Calculated properties

Q: What does LDA give for the (110) face of Ir$_4$Ni$_5$ (space group I4/mmm, no. 139) (11.0-Å-thick slab)?
A: The electronic density of states near the Fermi level (within about 0.2 eV) is 1.728 states/eV per atom.

Measurements on undoped Li2O (Fm-3m) find a band gap of 8.0 eV (single crystal).
Q: What does PBE0 give for a substitutional Ir impurity at the Li site in antifluorite lithia (1 out of 32) (remark: doubtful: the run may have ended in a false, metastable or unconverged electronic or spin state)?
A: The calculated largest energy gap near the Fermi level is 1.605 eV and the calculated ε(lowest unoccupied) − ε(highest occupied) is 0.000 eV.

Task: estimate the HSE06 result for the (001) face of Fe$_3$N$_2$ (space group Pnma, no. 62) (5.5-Å-thick slab) (remark: doubtful: the cells may be in different spin or electronic states, so their differences needn't come from the stated change).
Answer: work function Φ 4.48 eV

Task: estimate the r2SCAN result for a substitutional Hf impurity at the Zr site in LaZrTe$_3$ (space group C2/m, no. 12) (1 out of 6).
Answer: energy of substitution 0.39 eV

Q: What does HSE06 give for a neutral Zn-on-Rh antisite in La2Rh3Zn (space group R-3m) (24-atom cell, from the pure elements) (remark: doubtful: it includes the strain energy of another functional's geometry)?
A: The defect formation energy is 0.89 eV.

Q: What does r2SCAN+D3(BJ) give for a substitutional Zr impurity at the Hf site in HfPt$_2$S$_6$ (space group R$\bar{3}$, no. 148) (1 out of 4)?
A: The lattice parameter along the a axis is 6.060 Å, the unit cell dimension c is 17.29 Å, the ⟨d⟩ from the doped site to its 6 NNs is 2.566 Å and the relative variation of the volume per atom is 0.054 %.

Q: What does r2SCAN give for Al$_4$Ga$_2$AsP$_5$ (space group P1, no. 1)?
A: The cell volume per atom is 20.8 Å3/atom.

Task: estimate the HSE06 result for a neutral Zn vacancy (site 6 of 6) in ordered Hg$_{0.25}$Zn$_{0.75}$S (space group R3m, no. 160) (48-atom supercell) (remark: doubtful).
Answer: total spin magnetic moment of the cell 0.000 Bohr magnetons

Q: What does OFR2 give for ScCuAgAl3 (space group P63/mmc) (remark: doubtful: it includes the strain energy of another functional's geometry)?
A: The E$_f$ is -0.27 eV/atom.

Q: What does PBEsol give for ordered K$_{0.5}$Rb$_{2.5}$AuBr$_2$ (space group C2/m, no. 12)?
A: The polycrystalline shear wave velocity is 1.243 km/s and the elastic Debye temperature θ$_D$ is 121.2 K.

Task: estimate the r2SCAN result for a substitutional Sc impurity at the Mo site in a sheet of ordered W$_{0.5}$Mo$_{0.5}$S$_2$ (1 out of 6).
Answer: work function Φ 5.92 eV

Task: estimate the r2SCAN result for a substitutional Cu impurity at the Ni site in YbNi$_4$Cd (space group F$\bar{4}$3m, no. 216) (1 out of 16) (remark: 4f moments left out).
Answer: electronic density of states near the Fermi level (within about 0.4 eV) 0.849 states/eV per atom, spin polarisation in the vicinity of the Fermi level -41.55 % and largest on-site spin moment 0.409 Bohr magnetons

Task: estimate the PBEsol result for the (11$\bar{2}$0) face of Ni$_2$Cu$_4$Al (space group R3m, no. 160) (6.4-Å-thick slab).
Answer: spin polarisation in the vicinity of the Fermi level -29.51 %

Task: estimate the DD-RSH-CAM+SOC result for a substitutional Hg impurity at the Zn site (site 5 of 6) in Zn$_6$STe$_5$ (space group Pm, no. 6) (1 out of 12).
Answer: calculated largest energy gap near the Fermi level 1.536 eV and calculated ε(lowest unoccupied) − ε(highest occupied) 1.536 eV

Task: estimate the r2SCAN result for a neutral interstitial H atom in Rh$_2$PdZn$_3$ (space group P4/mmm, no. 123) (24-atom supercell).
Answer: maximum displacement of a host atom from its unrelaxed position 0.095 Å

Task: estimate the mBEEF result for SrMgPd (space group Pnma, no. 62) (remark: doubtful: it includes the strain energy of another functional's geometry).
Answer: E$_f$ -0.60 eV/atom